{"formula": "cubic Laves phase TiCo2", "xc": "DFT-r2SCAN", "mean density of states in a window of roughly ±0.2 eV centred on EF [states/eV per atom]": 1.339}